DFT results

HSE06 on r2SCAN geometries predicts that an O atom (bonded to 3 In and 1 Ga; 3.94 Å from the defect) at an O vacancy holding one H (charge -1; as H on metal; the missing O was bonded to 2 In and 1 Ga; nearest metals Ga at 1.6 Å, In at 1.9 Å, In at 2.4 Å, In at 3.1 Å and Ga at 3.1 Å) in a-InGaO (In:Ga = 2:1) (remark: such values missed their lab check; a learned potential made the glass; metals trap two of the electrons, and in HSE06 such forms are almost never as stable as charge +1; the sign means little, as η is near 1) has an electric quadrupole coupling constant C_Q of the O-17 nucleus of -1.84 MHz.

LAK on r2SCAN geometries gives an O atom (bonded to 1 Ga and 2 Zn; to 1 Ga and 3 Zn without the defect; 2.84 Å from the defect) at an O vacancy holding one H (charge +1; as H on metal; the missing O was bonded to 2 Ga and 1 Zn; nearest metals Zn at 1.7 Å, Ga at 1.8 Å, Ga at 3.1 Å, Ga at 3.3 Å and Ga at 3.3 Å) in amorphous Ga-Zn oxide (Ga:Zn = 2:1) (remark: such values missed their lab check; a learned potential made the glass) an electric quadrupole coupling constant C_Q of the O-17 nucleus of 3.98 MHz.

r2SCAN meta-GGA predicts that an O atom (bonded to 1 In and 2 Ga; 2.94 Å from the defect) at an O vacancy with two H 3.5 and 4.1 Å away (charge 0; as two H on metals; the missing O was bonded to 1 In and 2 Ga; the metals nearest to the vacant site are Ga at 2.0 Å, In at 2.0 Å, Ga at 2.3 Å, In at 3.0 Å and In at 3.5 Å) in amorphous In-Ga oxide (In:Ga = 1:2) (remark: such values missed their lab check; a learned potential made the glass) has an electric quadrupole coupling constant C_Q of the O-17 nucleus of 5.67 MHz and a quadrupole asymmetry parameter η of 0.29.

HSE06 on r2SCAN geometries gives an O atom (bonded to 4 In; 2.39 Å from the defect) at an O vacancy holding two H (charge +2; as one H on metal and a hydroxyl; the missing O was bonded to 4 In; nearest metals In at 1.9 Å, In at 2.0 Å, In at 2.4 Å, In at 2.6 Å and In at 3.3 Å) in a-InZnO (In:Zn = 2:1) (remark: such values missed their lab check; a learned potential made the glass; includes a lasting rearrangement of the glass) an electric quadrupole coupling constant C_Q of the O-17 nucleus of 2.15 MHz.

r2SCAN meta-GGA gives an O atom (bonded to 3 In and 1 Zn; 2.68 Å from the defect) at interstitial H (charge -1; as H on metal; nearest metals In at 1.8 Å, Ga at 1.9 Å, Zn at 2.5 Å, Zn at 3.2 Å and In at 3.3 Å) in amorphous In-Ga-Zn oxide (In:Ga:Zn = 2:1:3) (remark: such values missed their lab check; a learned potential made the glass; usually not the lowest form at this charge; includes a lasting rearrangement of the glass; the sign means little, as η is near 1) an electric quadrupole coupling constant C_Q of the O-17 nucleus of -3.01 MHz and a quadrupole asymmetry parameter η of 0.98.

r2SCAN meta-GGA predicts that an O atom (bonded to 1 In, 1 Ga and 1 Zn at 1.82 to 2.14 Å) (the higher in coupling of 2 such) in amorphous phase of In-Ga-Zn-O with 3:2:1 cation stoichiometry (undefected host, quenched structure no. 6) (remark: such values missed their lab check; a learned potential made the glass; the sign means little, as η is near 1) has an electric quadrupole coupling constant C_Q of the O-17 nucleus of 4.60 MHz and a quadrupole asymmetry parameter η of 0.93.

LAK on r2SCAN geometries gives an O atom (bonded to 3 Ga; 2.84 Å from the defect) at an O vacancy (charge +2; the missing O was bonded to 3 Ga; nearest metals Ga at 2.2 Å, Ga at 2.5 Å, Ga at 2.5 Å, Ga at 3.0 Å and Ga at 3.6 Å) in amorphous Ga2O3 (remark: such values missed their lab check; a learned potential made the glass) an electric quadrupole coupling constant C_Q of the O-17 nucleus of 6.10 MHz.

HSE06 on r2SCAN geometries gives an O atom (bonded to 4 In; to 3 In without the defect; 3.26 Å from the defect) at an O vacancy (charge +2; the missing O was bonded to 3 In and 1 Zn; nearest metals Zn at 2.1 Å, In at 2.4 Å, In at 2.5 Å, In at 2.6 Å and In at 3.1 Å) in a-InZnO (In:Zn = 5:1) (remark: such values missed their lab check; a learned potential made the glass) an electric quadrupole coupling constant C_Q of the O-17 nucleus of 3.35 MHz.

r2SCAN meta-GGA gives an O atom (bonded to 2 In and 1 Ga; 3.26 Å from the defect) at an O vacancy with one H 5.5 Å away (charge +1; as H on metal; the missing O was bonded to 1 In and 2 Ga; the metals nearest to the vacant site are Ga at 1.8 Å, Ga at 2.1 Å, In at 2.3 Å, Ga at 2.8 Å and Ga at 3.3 Å) in amorphous phase of In-Ga-Zn-O with 2:3:1 cation stoichiometry (remark: such values missed their lab check; a learned potential made the glass) an electric quadrupole coupling constant C_Q of the O-17 nucleus of 5.57 MHz and a quadrupole asymmetry parameter η of 0.12.

r2SCAN meta-GGA gives an O atom (bonded to 1 In, 1 Ga and 1 Zn; 2.79 Å from the defect) at an O vacancy with one H 3.6 Å away (charge -1; as H on metal; the missing O was bonded to 2 In and 1 Ga; the metals nearest to the vacant site are Zn at 1.5 Å, In at 1.9 Å, Zn at 2.1 Å, Zn at 2.6 Å and Ga at 3.0 Å) in amorphous InGaZnO4 cooled from the melt at 270 K/ps (remark: such values missed their lab check; a learned potential made the glass; metals trap two of the electrons, and in HSE06 such forms are almost never as stable as charge +1; includes a lasting rearrangement of the glass) an electric quadrupole coupling constant C_Q of the O-17 nucleus of 6.15 MHz and a quadrupole asymmetry parameter η of 0.36.

r2SCAN meta-GGA predicts that an O atom (bonded to 2 In and 2 Zn; 2.65 Å from the defect) at an O vacancy with one H 2.7 Å away (charge -1; as H on metal; the missing O was bonded to 1 In and 3 Zn; the metals nearest to the vacant site are Zn at 1.6 Å, Zn at 1.8 Å, In at 2.0 Å, Zn at 2.2 Å and Zn at 3.1 Å) in amorphous In-Ga-Zn oxide (In:Ga:Zn = 5:1:6) (remark: such values missed their lab check; a learned potential made the glass; it may ionize in a larger cell; metals trap two of the electrons, and in HSE06 such forms are almost never as stable as charge +1) has an electric quadrupole coupling constant C_Q of the O-17 nucleus of 1.99 MHz and a quadrupole asymmetry parameter η of 0.26.

HSE06 on r2SCAN geometries predicts that an O atom (bonded to 2 Ga and 1 Zn; 3.31 Å from the defect) at an O vacancy (charge +2; the missing O was bonded to 2 Ga and 1 Zn; nearest metals Ga at 2.0 Å, Ga at 2.1 Å, Zn at 2.5 Å, Ga at 3.3 Å and Ga at 3.4 Å) in a-GaZnO (Ga:Zn = 1:1) (remark: such values missed their lab check; a learned potential made the glass) has an electric quadrupole coupling constant C_Q of the O-17 nucleus of 5.12 MHz.

r2SCAN meta-GGA predicts that an O atom (neighbours Ga at 1.90 Å (which has 4 O), Ga at 1.92 Å (4 O), In at 2.08 Å (4 O); 2.44 Å from the defect) at an O vacancy (charge 0; the missing O was bonded to 3 Ga; nearest metals Ga at 1.4 Å, Ga at 1.7 Å, Ga at 2.0 Å, Ga at 3.3 Å and Ga at 3.7 Å) in amorphous phase of In-Ga-Zn-O with 1:4:1 cation stoichiometry (remark: such values missed their lab check; a learned potential made the glass; includes a lasting rearrangement of the glass) has an electric quadrupole coupling constant C_Q of the O-17 nucleus of 6.42 MHz and a quadrupole asymmetry parameter η of 0.37.

HSE06 on r2SCAN geometries gives an O atom (bonded to 2 Ga and 1 Zn; 3.07 Å from the defect) at interstitial H (charge -1; as a hydroxyl; nearest metals Ga at 2.5 Å, Ga at 2.5 Å, Ga at 2.5 Å, Zn at 2.6 Å and Ga at 3.2 Å) in a-GaZnO (Ga:Zn = 5:1) (remark: such values missed their lab check; a learned potential made the glass; metals trap two of the electrons) an electric quadrupole coupling constant C_Q of the O-17 nucleus of 5.70 MHz.

HSE06 on r2SCAN geometries gives an O atom (bonded to 1 In and 3 Zn at 1.95 to 2.26 Å) in a-InZnO (In:Zn = 1:2) (undefected host, quenched structure no. 7) (remark: such values missed their lab check; a learned potential made the glass; the sign means little, as η is near 1) an electric quadrupole coupling constant C_Q of the O-17 nucleus of -2.84 MHz.

HSE06 on r2SCAN geometries predicts that an O atom (bonded to 3 In; to 3 In and 1 Ga without the defect; 3.95 Å from the defect) at an O vacancy (charge +2; the missing O was bonded to 3 In and 1 Ga; nearest metals In at 2.1 Å, In at 2.2 Å, In at 2.6 Å, Ga at 2.6 Å and In at 3.6 Å) in a-InGaO (In:Ga = 3:1) (remark: such values missed their lab check; a learned potential made the glass) has an electric quadrupole coupling constant C_Q of the O-17 nucleus of 4.11 MHz.

r2SCAN meta-GGA predicts that an O atom (bonded to 3 In and 1 Ga; 2.69 Å from the defect) at an O vacancy with one H 2.3 Å away (charge -1; as H on metal; the missing O was bonded to 1 In and 2 Ga; the metals nearest to the vacant site are Ga at 1.7 Å, In at 1.7 Å, Ga at 2.2 Å, Zn at 3.2 Å and In at 3.2 Å) in amorphous phase of In-Ga-Zn-O with 2:1:1 cation stoichiometry (remark: such values missed their lab check; a learned potential made the glass; it may ionize in a larger cell; metals trap two of the electrons, and in HSE06 such forms are almost never as stable as charge +1) has an electric quadrupole coupling constant C_Q of the O-17 nucleus of 3.44 MHz and a quadrupole asymmetry parameter η of 0.77.

LAK on r2SCAN geometries gives an O atom (bonded to 1 In and 2 Ga; 3.77 Å from the defect) at an O vacancy (charge +2; the missing O was bonded to 3 Ga; nearest metals Ga at 1.8 Å, Ga at 1.9 Å, Ga at 3.3 Å, Ga at 3.5 Å and Ga at 3.6 Å) in a-InGaO (In:Ga = 1:5) (remark: such values missed their lab check; a learned potential made the glass; includes a lasting rearrangement of the glass; the sign means little, as η is near 1) an electric quadrupole coupling constant C_Q of the O-17 nucleus of -3.79 MHz.

r2SCAN meta-GGA predicts that an O atom (bonded to 1 Ga and 3 Zn at 1.88 to 2.04 Å) in a-GaZnO (Ga:Zn = 1:2) (undefected host, quenched structure no. 6) (remark: such values missed their lab check; a learned potential made the glass) has an electric quadrupole coupling constant C_Q of the O-17 nucleus of -2.85 MHz and a quadrupole asymmetry parameter η of 0.45.

LAK on r2SCAN geometries predicts that an O atom (bonded to 4 Zn; 2.97 Å from the defect) at an O vacancy (charge +2; the missing O was bonded to 5 Zn; nearest metals Zn at 2.3 Å, Zn at 2.3 Å, Zn at 2.4 Å, Zn at 2.6 Å and Zn at 2.7 Å) in amorphous Ga-Zn oxide (Ga:Zn = 1:5) (remark: such values missed their lab check; a learned potential made the glass; includes a lasting rearrangement of the glass) has an electric quadrupole coupling constant C_Q of the O-17 nucleus of 2.73 MHz.

r2SCAN meta-GGA gives an O atom (bonded to 2 In, 1 Ga and 1 Zn; 2.73 Å from the defect) at an O vacancy holding one H (charge -1; as H on metal; the missing O was bonded to 1 In, 1 Ga and 2 Zn; nearest metals Ga at 1.7 Å, Zn at 1.9 Å, Zn at 1.9 Å, In at 2.6 Å and Ga at 3.2 Å) in amorphous In-Ga-Zn oxide (In:Ga:Zn = 4:2:3) (remark: such values missed their lab check; a learned potential made the glass; metals trap two of the electrons, and in HSE06 such forms are almost never as stable as charge +1; the sign means little, as η is near 1) an electric quadrupole coupling constant C_Q of the O-17 nucleus of 2.69 MHz and a quadrupole asymmetry parameter η of 0.98.

HSE06 on r2SCAN geometries gives an O atom (bonded to 3 In and 1 Zn at 2.02 to 2.33 Å) in amorphous phase of In-Ga-Zn-O with 3:1:1 cation stoichiometry (undefected host, quenched structure no. 5) (remark: such values missed their lab check; a learned potential made the glass) an electric quadrupole coupling constant C_Q of the O-17 nucleus of 5.16 MHz.

r2SCAN meta-GGA predicts that an O atom (bonded to 1 In and 2 Ga at 1.87 to 2.18 Å) in amorphous phase of In-Ga-Zn-O with 1:3:2 cation stoichiometry (undefected host, quenched structure no. 8) (remark: such values missed their lab check; a learned potential made the glass) has an electric quadrupole coupling constant C_Q of the O-17 nucleus of 4.13 MHz and a quadrupole asymmetry parameter η of 0.83.

r2SCAN meta-GGA predicts that an O atom (bonded to 1 In and 2 Ga; 3.96 Å from the defect) at interstitial H (charge +1; as a hydroxyl; nearest metals Ga at 2.3 Å, Ga at 2.5 Å, In at 2.7 Å, In at 2.8 Å and Ga at 3.3 Å) in a-InGaO (In:Ga = 1:1) (remark: such values missed their lab check; a learned potential made the glass; includes a lasting rearrangement of the glass) has an electric quadrupole coupling constant C_Q of the O-17 nucleus of 4.61 MHz and a quadrupole asymmetry parameter η of 0.39.

HSE06 on r2SCAN geometries gives an O atom (bonded to 3 Zn; 3.63 Å from the defect) at an O vacancy (charge +2; the missing O was bonded to 2 Ga and 1 Zn; nearest metals Ga at 1.6 Å, Ga at 2.0 Å, Zn at 2.4 Å, Ga at 3.3 Å and Zn at 3.3 Å) in amorphous phase of In-Ga-Zn-O with 1:3:6 cation stoichiometry (remark: such values missed their lab check; a learned potential made the glass; includes a lasting rearrangement of the glass) an electric quadrupole coupling constant C_Q of the O-17 nucleus of 3.75 MHz.

LAK on r2SCAN geometries gives an O atom (bonded to 2 In and 2 Ga; 3.39 Å from the defect) at an O vacancy with one H 3.5 Å away (charge -1; as H on metal; the missing O was bonded to 2 In and 1 Zn; the metals nearest to the vacant site are In at 1.6 Å, Zn at 1.7 Å, Zn at 1.8 Å, In at 3.6 Å and Zn at 4.0 Å) in amorphous In-Ga-Zn oxide (In:Ga:Zn = 2:1:2) (remark: such values missed their lab check; a learned potential made the glass; metals trap two of the electrons, and in HSE06 such forms are almost never as stable as charge +1) an electric quadrupole coupling constant C_Q of the O-17 nucleus of 1.55 MHz.

HSE06 on r2SCAN geometries gives an O atom (bonded to 4 In at 2.12 to 2.40 Å) in amorphous In2O3 (undefected host, quenched structure no. 7) (remark: such values missed their lab check; a learned potential made the glass) an electric quadrupole coupling constant C_Q of the O-17 nucleus of 3.60 MHz.

LAK on r2SCAN geometries gives an O atom (bonded to 2 In and 2 Zn; 3.44 Å from the defect) at an O vacancy holding one H (charge -1; as H on metal; the missing O was bonded to 1 In and 2 Zn; nearest metals Zn at 1.6 Å, Zn at 1.8 Å, In at 1.8 Å, Zn at 2.8 Å and In at 2.9 Å) in amorphous phase of In-Ga-Zn-O with 1:1:4 cation stoichiometry (remark: such values missed their lab check; a learned potential made the glass; metals trap two of the electrons, and in HSE06 such forms are almost never as stable as charge +1) an electric quadrupole coupling constant C_Q of the O-17 nucleus of -3.15 MHz.